Calculated properties

r2SCAN with a full core hole gives an O atom (neighbours In at 2.04 Å (which has 5 O), In at 2.14 Å (6 O), In at 2.17 Å (6 O)) in amorphous In-Ga-Zn oxide (In:Ga:Zn = 10:1:1) (defect-free, quenched sample 3, rearranged to a lower form, 1 eV broadening, energy scale calibrated to ZnO's measured peak) (remark: such values missed their lab check; a learned potential made the glass) an oxygen K-edge photoabsorption onset (defined by σ reaching 0.25 Mb) of 531.46 eV, an absorption-weighted mean photon energy ⟨E⟩ at the O K edge from 528 to 548 eV of 538.26 eV, a location of the 1st of 3 maxima in the O K-edge absorption cross-section of 533.4 eV, a hν at the 2nd of 3 O K-edge absorption maxima of 536.1 eV and an oxygen K-edge NEXAFS peak position (3rd peak out of 3) of 538.4 eV. r2SCAN with half a core hole gives an O atom (of a hydroxyl; neighbours Ga at 1.95 Å (which has 4 O), Zn at 2.01 Å (4 O), In at 2.35 Å (5 O); H at 0.981 Å; 0.98 Å from the defect) at interstitial H (charge +1; as a hydroxyl; nearest metals Ga at 2.5 Å, Zn at 2.6 Å, Zn at 2.6 Å, Ga at 2.7 Å and In at 2.7 Å) in a-InGaZnO (In:Ga:Zn = 1:1:2) (1 eV broadening, energy scale calibrated to ZnO's measured peak) (remark: such values missed their lab check; a learned potential made the glass) an oxygen K-edge photoabsorption onset (defined by σ reaching 0.25 Mb) of 534.50 eV, an absorption-weighted mean photon energy ⟨E⟩ at the O K edge from 528 to 548 eV of 540.32 eV, a location of the 1st of 2 maxima in the O K-edge absorption cross-section of 536.5 eV and a hν at the 2nd of 2 O K-edge absorption maxima of 540.3 eV. r2SCAN with a full core hole gives an O atom (neighbours Ga at 1.87 Å (which has 4 O), Ga at 1.92 Å (3 O), In at 2.09 Å (5 O); 2.3 Å from the defect) at an O vacancy (charge 0; the missing O was bonded to 1 In, 1 Ga and 1 Zn; nearest metals Ga at 1.4 Å, Zn at 1.6 Å, In at 2.4 Å, Ga at 3.1 Å and In at 3.4 Å) in amorphous In-Ga-Zn oxide (In:Ga:Zn = 1:3:2) (1 eV broadening, energy scale calibrated to ZnO's measured peak) (remark: such values missed their lab check; a learned potential made the glass) an oxygen K-edge photoabsorption onset (defined by σ reaching 0.25 Mb) of 531.50 eV, an absorption-weighted mean photon energy ⟨E⟩ at the O K edge from 528 to 548 eV of 538.66 eV, a location of the 1st of 3 maxima in the O K-edge absorption cross-section of 534.5 eV, a hν at the 2nd of 3 O K-edge absorption maxima of 539.1 eV and an oxygen K-edge NEXAFS peak position (3rd peak out of 3) of 546.4 eV. r2SCAN with half a core hole predicts that an O atom (neighbours Ga at 1.91 Å (which has 5 O), Zn at 1.92 Å (4 O), In at 2.13 Å (5 O)) in amorphous InGaZnO4 of low density (5.53 g/cm³) (defect-free, quenched sample 2, 1 eV broadening, energy scale calibrated to ZnO's measured peak) (remark: such values missed their lab check; a learned potential made the glass) has an oxygen K-edge photoabsorption onset (defined by σ reaching 0.25 Mb) of 531.24 eV, an absorption-weighted mean photon energy ⟨E⟩ at the O K edge from 528 to 548 eV of 539.06 eV, a location of the 1st of 3 maxima in the O K-edge absorption cross-section of 534.3 eV, a hν at the 2nd of 3 O K-edge absorption maxima of 540.8 eV and an oxygen K-edge NEXAFS peak position (3rd peak out of 3) of 544.5 eV. r2SCAN with half a core hole gives an O atom (neighbours Ga at 1.87 Å (which has 4 O), Ga at 1.88 Å (4 O), Ga at 1.91 Å (3 O); 3.16 Å from the defect) at an O vacancy (charge 0; the missing O was bonded to 2 In and 1 Ga; nearest metals Ga at 1.5 Å, In at 1.7 Å, In at 2.7 Å, Ga at 3.1 Å and Ga at 3.2 Å) in amorphous In-Ga oxide (In:Ga = 1:1) (1 eV broadening, energy scale calibrated to ZnO's measured peak) (remark: such values missed their lab check; a learned potential made the glass) an oxygen K-edge photoabsorption onset (defined by σ reaching 0.25 Mb) of 532.93 eV, an absorption-weighted mean photon energy ⟨E⟩ at the O K edge from 528 to 548 eV of 539.32 eV, a location of the 1st of 3 maxima in the O K-edge absorption cross-section of 536.4 eV, a hν at the 2nd of 3 O K-edge absorption maxima of 540.1 eV and an oxygen K-edge NEXAFS peak position (3rd peak out of 3) of 544.1 eV. LAK with a full core hole on r2SCAN geometries gives an O atom (neighbours In at 2.03 Å (which has 6 O), In at 2.06 Å (5 O), In at 2.16 Å (6 O)) in a-InGaZnO (In:Ga:Zn = 2:1:1) (defect-free, quenched sample 4, 1 eV broadening, energy scale calibrated to ZnO's measured peak) (remark: such values missed their lab check; a learned potential made the glass) an oxygen K-edge photoabsorption onset (defined by σ reaching 0.25 Mb) of 531.21 eV, an absorption-weighted mean photon energy ⟨E⟩ at the O K edge from 528 to 548 eV of 538.13 eV, a location of the 1st of 3 maxima in the O K-edge absorption cross-section of 532.8 eV, a hν at the 2nd of 3 O K-edge absorption maxima of 535.3 eV and an oxygen K-edge NEXAFS peak position (3rd peak out of 3) of 538.3 eV. r2SCAN with half a core hole predicts that an O atom (neighbours In at 2.03 Å (which has 5 O), In at 2.05 Å (6 O), In at 2.08 Å (6 O)) in a-InGaZnO (In:Ga:Zn = 3:1:2) (defect-free, quenched sample 3, 1 eV broadening, energy scale calibrated to ZnO's measured peak) (remark: such values missed their lab check; a learned potential made the glass) has an oxygen K-edge photoabsorption onset (defined by σ reaching 0.25 Mb) of 531.69 eV, an absorption-weighted mean photon energy ⟨E⟩ at the O K edge from 528 to 548 eV of 538.63 eV, a location of the 1st of 3 maxima in the O K-edge absorption cross-section of 533.8 eV, a hν at the 2nd of 3 O K-edge absorption maxima of 539.1 eV and an oxygen K-edge NEXAFS peak position (3rd peak out of 3) of 544.4 eV. LAK with a full core hole on r2SCAN geometries gives an O atom (neighbours In at 2.14 Å (which has 6 O), In at 2.20 Å (5 O), In at 2.23 Å (5 O), In at 2.31 Å (5 O)) in amorphous In-Ga mixed oxide with a molar In-to-Ga ratio of 3:1 (defect-free, quenched sample 3, 1 eV broadening, energy scale calibrated to ZnO's measured peak) (remark: such values missed their lab check; a learned potential made the glass) an oxygen K-edge photoabsorption onset (defined by σ reaching 0.25 Mb) of 531.35 eV, an absorption-weighted mean photon energy ⟨E⟩ at the O K edge from 528 to 548 eV of 538.05 eV, a location of the 1st of 4 maxima in the O K-edge absorption cross-section of 532.9 eV, a hν at the 2nd of 4 O K-edge absorption maxima of 538.5 eV, an oxygen K-edge NEXAFS peak position (3rd peak out of 4) of 541.2 eV and an O K-edge XANES peak energy (peak 4 of 4) of 544.4 eV. LAK with a full core hole on r2SCAN geometries predicts that an O atom (neighbours Ga at 1.85 Å (which has 4 O), Zn at 1.89 Å (4 O), Zn at 1.94 Å (4 O)) in a-InGaZnO (In:Ga:Zn = 1:3:6) (defect-free, quenched sample 3, 1 eV broadening, energy scale calibrated to ZnO's measured peak) (remark: such values missed their lab check; a learned potential made the glass) has an oxygen K-edge photoabsorption onset (defined by σ reaching 0.25 Mb) of 532.13 eV, an absorption-weighted mean photon energy ⟨E⟩ at the O K edge from 528 to 548 eV of 538.81 eV, a location of the 1st of 4 maxima in the O K-edge absorption cross-section of 534.9 eV, a hν at the 2nd of 4 O K-edge absorption maxima of 538.0 eV, an oxygen K-edge NEXAFS peak position (3rd peak out of 4) of 541.7 eV and an O K-edge XANES peak energy (peak 4 of 4) of 546.7 eV. LAK with a full core hole on r2SCAN geometries predicts that an O atom (neighbours Ga at 1.97 Å (which has 6 O), In at 2.10 Å (6 O), In at 2.11 Å (6 O), In at 2.40 Å (5 O)) in a-InGaZnO (In:Ga:Zn = 5:1:3) (defect-free, quenched sample 4, 1 eV broadening, energy scale calibrated to ZnO's measured peak) (remark: such values missed their lab check; a learned potential made the glass) has an oxygen K-edge photoabsorption onset (defined by σ reaching 0.25 Mb) of 531.92 eV, an absorption-weighted mean photon energy ⟨E⟩ at the O K edge from 528 to 548 eV of 538.59 eV, a location of the 1st of 2 maxima in the O K-edge absorption cross-section of 534.2 eV and a hν at the 2nd of 2 O K-edge absorption maxima of 538.8 eV. r2SCAN with a full core hole predicts that an O atom (neighbours Ga at 1.90 Å (which has 4 O), Zn at 1.94 Å (4 O), Zn at 1.98 Å (3 O), Zn at 2.06 Å (4 O); 3.45 Å from the defect) at an O vacancy (charge 0; the missing O was bonded to 4 Zn; nearest metals Zn at 1.5 Å, Zn at 1.8 Å, Zn at 1.9 Å, Zn at 2.8 Å and Zn at 3.3 Å) in a-InGaZnO (In:Ga:Zn = 1:1:4) (1 eV broadening, energy scale calibrated to ZnO's measured peak) (remark: such values missed their lab check; a learned potential made the glass) has an oxygen K-edge photoabsorption onset (defined by σ reaching 0.25 Mb) of 532.37 eV, an absorption-weighted mean photon energy ⟨E⟩ at the O K edge from 528 to 548 eV of 538.65 eV, a location of the 1st of 2 maxima in the O K-edge absorption cross-section of 537.3 eV and a hν at the 2nd of 2 O K-edge absorption maxima of 543.1 eV. LAK with a full core hole on r2SCAN geometries predicts that an O atom (neighbours Ga at 1.80 Å (which has 4 O), In at 2.06 Å (4 O), Zn at 2.06 Å (5 O); 3.22 Å from the defect) at an O vacancy (charge 0; the missing O was bonded to 3 In and 1 Ga; nearest metals Ga at 1.6 Å, In at 1.8 Å, In at 2.4 Å, In at 2.7 Å and In at 3.4 Å) in a-InGaZnO (In:Ga:Zn = 3:1:1) (1 eV broadening, energy scale calibrated to ZnO's measured peak) (remark: such values missed their lab check; a learned potential made the glass) has an oxygen K-edge photoabsorption onset (defined by σ reaching 0.25 Mb) of 531.52 eV, an absorption-weighted mean photon energy ⟨E⟩ at the O K edge from 528 to 548 eV of 538.62 eV, a location of the 1st of 4 maxima in the O K-edge absorption cross-section of 533.7 eV, a hν at the 2nd of 4 O K-edge absorption maxima of 535.0 eV, an oxygen K-edge NEXAFS peak position (3rd peak out of 4) of 540.3 eV and an O K-edge XANES peak energy (peak 4 of 4) of 542.8 eV. r2SCAN with a full core hole predicts that an O atom (neighbours Ga at 1.84 Å (which has 4 O), Ga at 1.87 Å (4 O), Ga at 2.01 Å (5 O)) in amorphous Ga2O3 (defect-free, quenched sample 4, 1 eV broadening, energy scale calibrated to ZnO's measured peak) (remark: such values missed their lab check; a learned potential made the glass) has an oxygen K-edge photoabsorption onset (defined by σ reaching 0.25 Mb) of 532.71 eV, an absorption-weighted mean photon energy ⟨E⟩ at the O K edge from 528 to 548 eV of 539.20 eV, a location of the 1st of 3 maxima in the O K-edge absorption cross-section of 534.2 eV, a hν at the 2nd of 3 O K-edge absorption maxima of 539.1 eV and an oxygen K-edge NEXAFS peak position (3rd peak out of 3) of 546.0 eV. r2SCAN with a full core hole predicts that an O atom (neighbours Zn at 2.01 Å (which has 4 O), In at 2.12 Å (5 O), In at 2.21 Å (6 O), In at 2.33 Å (6 O)) in a-InGaZnO (In:Ga:Zn = 4:2:3) (defect-free, quenched sample 1, 1 eV broadening, energy scale calibrated to ZnO's measured peak) (remark: such values missed their lab check; a learned potential made the glass) has an oxygen K-edge photoabsorption onset (defined by σ reaching 0.25 Mb) of 531.64 eV, an absorption-weighted mean photon energy ⟨E⟩ at the O K edge from 528 to 548 eV of 538.11 eV, a location of the 1st of 2 maxima in the O K-edge absorption cross-section of 533.4 eV and a hν at the 2nd of 2 O K-edge absorption maxima of 536.4 eV. r2SCAN with half a core hole gives an O atom (of a hydroxyl; neighbours In at 2.17 Å (which has 6 O), In at 2.35 Å (6 O); H at 0.995 Å; 0.99 Å from the defect) at interstitial H (charge +1; as a hydroxyl; nearest metals In at 2.4 Å, In at 2.4 Å, In at 2.8 Å, In at 2.9 Å and In at 3.3 Å) in amorphous In$_{2}$O$_{3}$ (1 eV broadening, energy scale calibrated to ZnO's measured peak) (remark: such values missed their lab check; a learned potential made the glass) an oxygen K-edge photoabsorption onset (defined by σ reaching 0.25 Mb) of 532.44 eV, an absorption-weighted mean photon energy ⟨E⟩ at the O K edge from 528 to 548 eV of 539.62 eV, a location of the 1st of 5 maxima in the O K-edge absorption cross-section of 534.2 eV, a hν at the 2nd of 5 O K-edge absorption maxima of 537.2 eV, an oxygen K-edge NEXAFS peak position (3rd peak out of 5) of 539.6 eV and an O K-edge XANES peak energy (peak 4 of 5) of 541.1 eV. r2SCAN with half a core hole gives the mean spectrum of 8 random O atoms in amorphous In-Zn mixed oxide with a molar In-to-Zn ratio of 1:3 (defect-free, quenched sample 1, 1 eV broadening, energy scale calibrated to ZnO's measured peak) (remark: such values missed their lab check; a learned potential made the glass) an oxygen K-edge photoabsorption onset (defined by σ reaching 0.25 Mb) of 531.58 eV, an absorption-weighted mean photon energy ⟨E⟩ at the O K edge from 528 to 548 eV of 538.67 eV, a location of the 1st of 2 maxima in the O K-edge absorption cross-section of 535.8 eV and a hν at the 2nd of 2 O K-edge absorption maxima of 537.9 eV.